Relaxed structures from a DFT study of the In vacancy at the P core of the perfect 60° dislocation in InP (F-43m)

They can include metastable forms and reference structures, such as a clean host or a free molecule. Learned potentials proposed many of the starting structures, and made any amorphous part.

The defect in the dipole's cell (In287P288, charge +1), relaxed in r2SCAN:
575
Lattice="19.6787 -20.5315 -0.9592 23.5939 20.5315 0.4259 0 0 16.707" pbc="T T T"
P 25.749 -0.465 -0.312
In 19.022 -2.965 -0.064
P 11.483 -0.858 -0.096
P 16.666 -3.865 0.015
P 23.924 -3.843 -0.037
In 26.338 -2.983 -0.033
P 21.711 -7.256 0.129
In 24.116 -6.406 0.107
P 31.57 -3.556 0.108
P 21.551 -17.541 0.192
In 24.021 -16.692 0.157
P 24.154 -14.114 0.221
In 26.594 -13.27 0.244
In 19.355 -13.246 0.249
P 19.385 -10.685 0.249
P 26.646 -10.676 0.212
In 21.784 -9.82 0.2
In 29.072 -9.787 0.248
P 29.086 -7.175 0.161
In 16.893 -6.416 0.183
In 31.513 -6.211 0.211
In 16.823 -16.697 0.254
P 16.965 -14.145 0.32
In 14.619 -9.86 0.35
P 14.537 -7.322 0.318
In 12.054 -3.32 0.256
In 34.202 -2.884 0.412
P 12.234 -10.696 0.508
In 9.783 -6.575 0.602
P 42.19 -0.472 0.568
In 37.48 0.438 0.607
P 7.39 -7.331 0.737
P 9.71 -4.066 0.7
P 35.006 -0.41 0.689
P 38.01 2.958 0.759
In 5.395 -2.941 0.86
In 33.451 4.067 0.933
In 35.856 7.313 0.872
P 6.148 -0.442 1.037
P 33.442 6.574 0.989
In 1.391 0.453 1.065
P 31.093 3.182 1.066
In 31.009 10.683 1.087
In 8.629 0.504 1.184
P 9.249 2.984 1.22
In 28.658 7.349 1.17
P 28.615 9.873 1.196
P 11.779 6.315 1.307
P 26.308 6.422 1.308
P 21.491 9.822 1.347
P 14.211 9.856 1.282
In 16.65 10.692 1.341
In 23.89 10.698 1.302
P 16.727 13.272 1.336
P 23.959 13.253 1.333
In 26.352 14.158 1.271
In 11.808 3.696 1.375
In 26.443 3.878 1.368
P 19.123 6.408 1.408
In 14.197 7.25 1.359
In 21.529 7.264 1.384
In 19.176 14.103 1.368
P 19.408 16.663 1.432
P 26.569 16.706 1.358
In 21.871 17.548 1.429
P 16.867 2.985 1.5
P 24.099 2.962 1.49
In 19.277 3.849 1.51
P 14.942 -0.501 1.641
P 29.314 -0.412 1.737
In 17.302 0.444 1.697
In 24.505 0.43 1.737
P 22.131 -0.457 1.758
P 20.255 -3.845 2.042
In 22.644 -2.984 2.018
In 31.423 0.861 2.033
P 27.671 -3.794 2.091
In 15.488 -3.01 2.102
In 30.115 -2.886 2.136
P 25.371 -7.242 2.207
In 20.481 -6.401 2.204
In 27.791 -6.371 2.231
P 17.958 -17.581 2.329
In 20.377 -16.665 2.278
P 20.534 -14.105 2.331
In 22.953 -13.243 2.301
P 22.997 -10.673 2.288
In 18.19 -9.824 2.336
In 25.415 -9.819 2.288
P 18.097 -7.269 2.273
P 32.726 -7.148 2.323
In 15.814 -13.251 2.407
P 15.812 -10.71 2.423
P 30.275 -10.705 2.352
In 13.364 -6.543 2.441
P 13.215 -4.02 2.379
In 35.2 -6.379 2.462
P 35.389 -3.802 2.507
In 11.034 -9.89 2.611
In 37.909 -2.987 2.56
In 41.04 0.423 2.648
P 10.989 -7.372 2.669
P 38.58 -0.484 2.683
In 6.274 -6.439 2.848
In 34.056 0.685 2.817
In 8.751 -3.16 2.885
In 36.956 3.925 2.857
P 37.014 6.454 2.943
P 6.359 -3.899 2.966
P 34.563 3.166 2.997
In 32.258 7.373 3.093
P 2.539 -0.434 3.156
In 5.034 0.452 3.17
P 5.508 2.993 3.241
In 29.916 4.046 3.167
P 29.868 6.554 3.244
P 32.213 9.887 3.159
P 9.504 -0.711 3.306
In 8.002 3.804 3.318
P 8.112 6.387 3.319
In 27.443 10.726 3.297
In 10.566 7.211 3.387
In 25.114 7.283 3.401
P 17.866 9.827 3.435
P 25.067 9.831 3.386
In 20.288 10.678 3.437
In 13.002 10.762 3.357
P 27.474 13.264 3.354
In 22.789 14.118 3.43
P 13.152 2.9 3.489
P 27.642 3.013 3.461
P 15.458 6.4 3.463
P 22.734 6.399 3.476
In 17.884 7.256 3.487
P 20.37 13.241 3.451
P 23.035 16.673 3.502
In 25.466 17.588 3.463
In 13.622 0.363 3.627
P 20.512 2.974 3.617
In 15.578 3.825 3.562
In 22.895 3.847 3.568
P 18.522 -0.446 3.834
In 20.906 0.434 3.826
In 28.067 0.503 3.785
P 25.745 -0.465 3.858
P 23.919 -3.845 4.129
In 19.044 -2.971 4.118
In 26.332 -2.983 4.14
P 16.693 -3.87 4.209
P 21.706 -7.259 4.297
P 29.085 -7.178 4.337
In 24.112 -6.408 4.281
P 31.569 -3.558 4.284
P 11.446 -0.722 4.308
P 21.531 -17.534 4.366
In 16.826 -16.696 4.424
In 23.985 -16.655 4.367
P 24.143 -14.089 4.399
In 26.583 -13.25 4.435
In 19.356 -13.249 4.424
P 19.382 -10.688 4.419
P 26.642 -10.664 4.389
In 21.783 -9.825 4.374
In 29.073 -9.79 4.425
In 16.904 -6.421 4.366
In 31.512 -6.213 4.387
P 16.963 -14.142 4.483
In 14.632 -9.9 4.528
P 14.565 -7.371 4.507
In 12.039 -3.182 4.487
In 34.202 -2.885 4.587
P 12.235 -10.707 4.679
P 42.165 -0.471 4.728
In 9.807 -6.615 4.797
In 37.485 0.44 4.777
P 7.399 -7.335 4.917
P 35.01 -0.411 4.862
P 38.012 2.961 4.93
P 9.766 -4.117 4.959
In 35.855 7.304 5.046
In 5.369 -2.937 5.095
In 33.45 4.061 5.108
In 1.348 0.464 5.227
P 31.093 3.174 5.24
P 33.441 6.566 5.163
P 6.105 -0.454 5.318
In 28.659 7.348 5.347
In 31.01 10.678 5.265
P 9.233 2.906 5.437
P 28.614 9.872 5.373
In 8.643 0.395 5.46
In 26.445 3.879 5.544
P 11.776 6.269 5.492
P 26.31 6.422 5.484
In 14.189 7.228 5.537
P 14.206 9.839 5.46
P 21.484 9.816 5.525
In 16.644 10.684 5.518
In 23.883 10.694 5.481
P 23.949 13.249 5.514
P 16.724 13.265 5.511
In 19.172 14.099 5.541
In 26.343 14.15 5.46
In 11.794 3.632 5.553
P 19.112 6.395 5.585
In 21.518 7.256 5.561
P 19.403 16.66 5.6
P 26.555 16.7 5.554
In 21.866 17.544 5.588
P 16.849 2.964 5.682
P 24.103 2.962 5.667
In 19.264 3.833 5.688
P 14.858 -0.529 5.843
P 22.154 -0.459 5.94
P 29.31 -0.415 5.912
In 17.239 0.416 5.885
In 24.521 0.432 5.917
P 20.276 -3.85 6.221
In 22.66 -2.987 6.196
In 31.424 0.852 6.204
P 27.666 -3.796 6.264
In 15.508 -3.009 6.293
In 30.111 -2.888 6.311
P 25.367 -7.244 6.384
In 20.49 -6.406 6.381
In 27.787 -6.373 6.405
P 17.955 -17.578 6.506
In 20.376 -16.667 6.47
P 20.531 -14.105 6.511
In 22.951 -13.244 6.498
P 22.992 -10.673 6.469
P 30.273 -10.713 6.526
In 18.196 -9.833 6.513
In 25.412 -9.822 6.473
P 18.109 -7.279 6.451
P 32.725 -7.152 6.498
P 13.249 -4.064 6.519
In 15.819 -13.275 6.585
P 15.825 -10.739 6.6
In 13.368 -6.587 6.604
In 35.199 -6.381 6.637
P 35.389 -3.804 6.681
In 37.909 -2.988 6.732
In 11.041 -9.927 6.794
In 41.039 0.424 6.827
P 10.997 -7.414 6.864
P 38.579 -0.484 6.857
In 6.277 -6.45 7.029
In 34.057 0.681 6.991
In 36.955 3.919 7.032
In 8.786 -3.199 7.135
P 37.013 6.447 7.119
P 6.379 -3.913 7.165
P 34.561 3.163 7.174
P 2.428 -0.429 7.329
In 4.875 0.487 7.34
In 29.916 4.036 7.342
In 32.256 7.36 7.269
P 32.212 9.872 7.333
P 5.478 3.003 7.42
P 29.866 6.544 7.419
In 7.981 3.807 7.517
P 8.102 6.389 7.49
In 27.441 10.722 7.475
In 12.999 10.757 7.533
P 27.475 13.26 7.536
P 27.642 3.008 7.637
P 15.443 6.377 7.643
In 10.558 7.201 7.561
In 25.112 7.28 7.576
P 17.856 9.814 7.611
P 25.064 9.828 7.563
In 20.278 10.669 7.614
P 20.355 13.232 7.627
In 22.772 14.11 7.608
In 25.411 17.588 7.64
P 9.563 -0.772 7.723
P 13.117 2.848 7.694
In 15.553 3.798 7.744
In 22.894 3.845 7.743
P 22.732 6.397 7.65
In 17.871 7.241 7.664
P 22.994 16.666 7.676
P 20.511 2.972 7.793
In 13.671 0.336 7.928
P 18.535 -0.452 7.996
P 25.748 -0.467 8.041
In 20.914 0.433 7.994
In 28.069 0.499 7.965
P 23.921 -3.844 8.313
In 19.066 -2.972 8.295
In 26.335 -2.985 8.319
P 16.724 -3.885 8.38
P 21.707 -7.257 8.48
P 29.083 -7.178 8.51
In 16.913 -6.436 8.543
In 24.113 -6.407 8.46
P 31.569 -3.558 8.459
P 21.536 -17.537 8.554
In 16.824 -16.701 8.607
In 24.006 -16.682 8.59
P 24.147 -14.106 8.587
In 19.354 -13.251 8.607
In 26.592 -13.274 8.633
P 19.38 -10.688 8.602
P 26.643 -10.678 8.568
In 21.781 -9.823 8.556
In 29.07 -9.791 8.598
In 31.511 -6.213 8.561
P 16.962 -14.147 8.669
In 14.64 -9.927 8.7
P 14.581 -7.403 8.67
In 12.096 -3.444 8.663
P 11.535 -0.936 8.738
In 34.203 -2.885 8.763
P 12.24 -10.721 8.868
P 42.142 -0.473 8.915
In 9.796 -6.67 8.987
P 35.011 -0.412 9.039
In 37.488 0.436 8.955
P 7.388 -7.369 9.093
P 38.01 2.958 9.108
P 9.769 -4.184 9.196
In 35.857 7.292 9.227
In 5.311 -2.943 9.255
In 33.45 4.058 9.286
P 33.44 6.564 9.343
P 5.907 -0.433 9.447
In 1.321 0.466 9.439
P 31.093 3.174 9.419
In 31.003 10.65 9.439
In 28.654 7.334 9.521
P 28.606 9.856 9.548
P 9.173 2.884 9.606
P 14.201 9.834 9.636
In 26.329 14.147 9.635
In 8.349 0.403 9.672
In 11.73 3.63 9.735
In 26.442 3.872 9.72
P 11.76 6.268 9.667
P 26.303 6.414 9.66
In 14.176 7.221 9.714
In 21.52 7.256 9.736
P 21.481 9.814 9.701
In 16.639 10.678 9.694
In 23.879 10.69 9.658
P 23.939 13.243 9.689
P 16.718 13.261 9.688
In 19.165 14.095 9.719
P 26.505 16.694 9.719
P 24.099 2.957 9.843
P 19.114 6.398 9.76
P 19.39 16.657 9.779
In 21.847 17.544 9.773
P 16.853 2.97 9.86
In 19.265 3.84 9.862
P 14.96 -0.523 10.052
P 22.141 -0.46 10.123
P 29.314 -0.415 10.09
In 17.311 0.435 10.061
In 24.512 0.427 10.096
P 20.271 -3.848 10.412
P 27.67 -3.796 10.443
In 22.658 -2.987 10.38
In 31.427 0.853 10.384
In 15.558 -3.015 10.459
In 30.115 -2.888 10.488
P 22.993 -10.671 10.646
In 25.414 -9.818 10.644
P 18.107 -7.275 10.64
P 25.369 -7.241 10.56
In 20.489 -6.404 10.563
In 27.791 -6.373 10.582
P 17.952 -17.581 10.689
In 20.374 -16.672 10.652
P 20.532 -14.108 10.69
In 22.952 -13.242 10.673
P 30.273 -10.702 10.699
In 18.193 -9.831 10.696
P 32.725 -7.146 10.673
P 13.358 -4.173 10.692
In 15.819 -13.27 10.769
P 15.82 -10.731 10.794
In 13.404 -6.68 10.794
In 35.199 -6.378 10.814
P 35.388 -3.801 10.86
In 37.908 -2.987 10.916
In 11.038 -9.936 10.982
P 38.574 -0.484 11.041
In 41.034 0.422 11.019
P 11.01 -7.425 11.054
P 11.361 -0.905 11.108
In 6.262 -6.455 11.189
In 8.622 -3.045 11.22
In 34.06 0.68 11.169
In 36.957 3.915 11.212
P 6.287 -3.937 11.326
P 37.015 6.443 11.302
P 34.562 3.162 11.353
In 32.255 7.359 11.449
P 2.426 -0.438 11.519
In 29.915 4.038 11.521
P 32.21 9.87 11.515
In 4.917 0.415 11.646
P 5.523 2.955 11.619
P 29.864 6.546 11.598
In 27.436 10.711 11.648
P 8.114 6.348 11.679
In 10.548 7.213 11.74
P 25.059 9.82 11.739
In 12.999 10.764 11.707
P 27.463 13.243 11.705
P 9.32 -0.633 11.771
P 27.641 3.009 11.815
In 8.071 3.726 11.797
P 15.45 6.39 11.816
P 22.729 6.393 11.827
In 17.876 7.246 11.839
In 25.11 7.274 11.753
P 17.858 9.818 11.788
In 20.279 10.67 11.79
P 20.353 13.233 11.804
In 22.769 14.109 11.786
In 25.398 17.591 11.825
In 13.511 0.406 11.949
P 13.098 2.931 11.876
In 15.546 3.811 11.917
In 22.892 3.842 11.92
P 22.984 16.663 11.854
P 20.508 2.97 11.968
In 28.07 0.5 12.14
P 18.523 -0.45 12.196
P 25.749 -0.468 12.216
In 20.909 0.433 12.186
P 23.924 -3.846 12.492
In 19.057 -2.971 12.488
In 26.337 -2.986 12.497
In 24.116 -6.409 12.638
P 16.706 -3.865 12.59
P 31.571 -3.555 12.638
In 11.986 -3.208 12.554
P 21.54 -17.543 12.731
In 24.01 -16.676 12.729
P 26.644 -10.666 12.74
In 21.784 -9.823 12.733
P 21.709 -7.258 12.659
P 29.086 -7.173 12.688
In 16.91 -6.419 12.728
In 31.514 -6.21 12.739
In 16.824 -16.7 12.788
P 24.153 -14.1 12.758
In 19.355 -13.251 12.784
In 26.598 -13.257 12.784
P 19.383 -10.689 12.781
In 29.073 -9.785 12.773
P 16.963 -14.145 12.851
In 14.641 -9.92 12.903
P 14.585 -7.394 12.897
In 34.204 -2.884 12.943
P 12.243 -10.722 13.053
In 9.815 -6.554 13.137
P 42.152 -0.472 13.105
In 37.487 0.436 13.14
P 9.739 -4.036 13.244
P 35.01 -0.41 13.22
P 7.415 -7.316 13.259
P 38.01 2.958 13.29
In 5.233 -2.892 13.416
In 35.857 7.291 13.408
P 6.21 -0.583 13.549
In 33.45 4.059 13.464
P 33.44 6.564 13.522
In 1.339 0.452 13.629
P 31.092 3.176 13.597
In 31.019 10.695 13.616
In 28.662 7.354 13.7
P 28.623 9.879 13.724
P 9.324 2.692 13.789
P 11.798 6.342 13.84
P 26.312 6.424 13.837
P 14.216 9.866 13.811
In 23.875 10.681 13.834
In 26.322 14.123 13.806
In 11.663 3.726 13.902
In 26.446 3.881 13.898
P 19.109 6.39 13.937
In 21.515 7.249 13.913
In 14.204 7.262 13.887
P 21.477 9.807 13.878
In 16.652 10.698 13.87
P 23.931 13.232 13.865
P 16.726 13.276 13.866
In 19.173 14.103 13.898
P 26.478 16.659 13.897
P 16.84 2.971 14.031
P 24.104 2.962 14.02
In 19.259 3.827 14.038
P 19.398 16.663 13.961
In 21.858 17.546 13.96
P 14.761 -0.504 14.153
In 17.187 0.42 14.205
P 22.155 -0.459 14.296
P 29.311 -0.414 14.269
In 24.522 0.433 14.272
P 20.274 -3.847 14.593
P 27.671 -3.796 14.622
In 15.44 -2.996 14.627
In 22.661 -2.987 14.557
In 31.422 0.855 14.563
P 25.371 -7.243 14.739
In 20.491 -6.403 14.741
In 30.114 -2.887 14.666
In 20.378 -16.67 14.82
In 22.956 -13.244 14.842
P 22.996 -10.673 14.824
In 25.417 -9.821 14.822
P 18.11 -7.273 14.815
In 27.791 -6.373 14.76
P 13.146 -3.975 14.762
P 17.955 -17.58 14.867
P 20.536 -14.108 14.867
P 30.277 -10.688 14.88
In 18.196 -9.827 14.871
P 32.728 -7.14 14.852
In 13.342 -6.508 14.933
In 15.818 -13.266 14.951
P 15.825 -10.729 14.984
In 35.203 -6.374 14.993
P 35.392 -3.798 15.039
In 11.035 -9.893 15.143
In 37.914 -2.986 15.097
P 10.987 -7.375 15.206
P 38.58 -0.483 15.223
In 41.041 0.422 15.203
In 8.73 -2.975 15.34
In 34.055 0.682 15.348
In 6.29 -6.419 15.366
P 6.378 -3.888 15.443
In 36.955 3.918 15.391
P 34.561 3.164 15.531
P 37.015 6.445 15.482
In 5.058 0.406 15.561
In 32.258 7.375 15.623
P 9.647 -0.542 15.684
P 2.522 -0.443 15.687
In 8.078 3.775 15.71
In 29.917 4.046 15.697
P 32.213 9.889 15.689
P 5.547 2.961 15.75
P 8.118 6.379 15.835
P 29.868 6.554 15.775
In 27.448 10.729 15.826
In 10.556 7.231 15.9
In 25.115 7.283 15.929
P 25.07 9.831 15.914
In 13.004 10.772 15.885
P 27.489 13.266 15.879
P 13.136 2.96 16.009
P 27.643 3.014 15.992
P 15.464 6.415 15.994
P 22.734 6.398 16.004
In 17.889 7.26 16.018
P 17.866 9.83 15.964
In 20.287 10.678 15.968
P 20.363 13.24 15.983
In 22.78 14.115 15.964
P 23.006 16.668 16.039
In 25.425 17.598 16.001
P 20.51 2.973 16.144
In 15.573 3.843 16.096
In 22.894 3.845 16.095
P 18.5 -0.444 16.323
In 20.892 0.431 16.336
In 13.67 0.473 16.263
In 28.07 0.504 16.319
